formula & space group & system & functional & remark & surface energy γ [J/m²] \\
\hline
tetragonal RhPt (110) surface & P4/mmm & film 9.6 angstroms in thickness & LDA & doubtful: it includes the strain energy of another functional's geometry & 2.74 \\
tetragonal SrPbHf2O6 (100) surface & I-42m & film 5.7 angstroms in thickness & MACE-MPA-0 (machine-learned potential) & - & 0.91 \\
CsCl-type ScAg (110) surface & - & film 7.3 angstroms in thickness & PBE & - & 1.14 \\
CaCo2Ge2 & I4/mmm & (101) surface, 7.4 Å film & optB86b-vdW & doubtful: it includes the strain energy of another functional's geometry & 1.68 \\
trigonal WMo2 (10-10) surface & P-3m1 & film 7.6 angstroms in thickness & LDA & - & 3.58 \\
monoclinic Hf3ZrTi2N6 (100) surface & C2/m & film 9.4 angstroms in thickness & SevenNet-0 (machine-learned potential) & - & 2.40 \\
tetragonal Nb3B2 (100) surface & P4/mbm & film 12.3 angstroms in thickness & MACE-MPA-0 (machine-learned potential) & - & 2.65 \\
Fe2P-type Pd2Si (10-10) surface & - & film 5.6 angstroms in thickness & PET-MAD-S 1.6 (machine-learned potential) & - & 1.65 \\
tetragonal YSc2InN4 (100) surface & I-4m2 & film 4.6 angstroms in thickness & PET-MAD-S 1.6+D3(BJ) (machine-learned potential) & - & 1.33 \\
NiCu2 & Fm-3m & (111) surface, 9.5 Å film & vdW-DF-cx & doubtful: it includes the strain energy of another functional's geometry & 1.35 \\
trigonal Rb2SnF6 (10-10) surface & P-3m1 & film 21.4 angstroms in thickness & PET-MAD-S 1.6 (machine-learned potential) & - & 0.25 \\
trigonal ScAlN2 (11-20) surface & P3m1 & film 8.4 angstroms in thickness & PBE & - & 1.40 \\
rhombohedral SiTiN2 (11-20) surface & R-3m & film 6.9 angstroms in thickness & SevenNet-l3i5 (machine-learned potential) & - & 2.17 \\
InGaAlSb3 & Imm2 & (100) surface, 8.9 Å film & PBEsol & - & 0.53 \\
tetragonal CaNi2Ge2 (100) surface & I4/mmm & film 6.1 angstroms in thickness & PET-OMat-S (machine-learned potential) & - & 1.09 \\
hexagonal Ti2NCl (11-20) surface & P-6m2 & film 4.5 angstroms in thickness & PBE & - & 0.86 \\